DFT results

Formula; Space group; System; Functional; Remark; Unit-cell edge length a [Å]; Unit-cell edge length c [Å]; Mean dopant–neighbour distance over the 18 closest atoms [Å]; per-atom volume change ΔV/V0 [%]
YRh3Cu2; P6/mmm, #191; hafnium-on-yttrium substitution (Hf_Y), substituted fraction x = 1/6; r2SCAN meta-GGA; doubtful: the cell's symmetry or starting geometry may have kept it from a lower structure; 5.196; 4.024; 3.149; -0.826